Calculated properties

Crystal & Symmetry & System & Functional & Remark & Result \\
\hline
ZnWO4 & P2/c, monoclinic & uniaxial [001] strain of +1.2% & HSE & - & computed smallest direct gap 4.428 eV \\
AgCuIn2Se4 & I-4 & - & GGA-PBEsol & without LO-TO splitting & highest zone-center phonon frequency 209 cm⁻¹ \\
In6P4SbAs & Cm & -1.5% biaxial strain in the (010) plane & r²SCAN & - & lowest optical phonon at the zone centre (negative if imaginary) 33.92 cm⁻¹ \\
SrNiGaGe2 & I4mm, tetragonal & - & r²SCAN & - & volume 19.1 Å³ per atom \\
Pb2Sn2Se2TeS & Cm, monoclinic & uniaxial [010] strain of +0.8% & HSE & - & volume 29.3 Å³ per atom \\
Ga3AlPAs3 & P3m1 & - & PET-OMat-S+D3(BJ) (machine-learned potential) & without LO-TO splitting & highest zone-center phonon frequency 377 cm⁻¹ \\
NiAu4 & I4/m & - & r²SCAN & - & volume 16.1 Å³ per atom \\
MgHg2Zn2S5 & R3m & - & HSE & - & computed band gap 1.70 eV \\